Calculated properties

| Compound | System | Functional | Remark | net number of Mo atoms deposited per unit area per cycle at 100 °C [atoms/nm²] |
|---|---|---|---|---|
| Mo thermal ALD on Mo(110) with MoOF4 as the precursor and CH3CH2OH as the co-reactant | doses: 10 Pa for 2 s then 100 Pa for 10 s, with 5 s purges | a mean-field microkinetic model on rev-vdW-DF2 (worse than guessing on published processes) | this model missed its lab check; saturation is unsure, as dense layers rebuild the surface; no growth of Mo; that may be false, as this functional puts deposition too far uphill | 0.00 |